Calculated properties

CaGaSb2 [P21/m] | r²SCAN | formation energy per atom -0.52 eV per atom
LaFe3O6 [No. 45] | r²SCAN | net magnetization μ₀M with unconstrained spin directions 0.05 T | E_FM − E_min (minimum over collinear and non-collinear orders) 274 meV per magnetic atom